When Zr3AgSe6 in P31m, #157 (spin polarisation off) is calculated with r2SCAN+rVV10, the average volume per atom is 26.2 A^3/atom.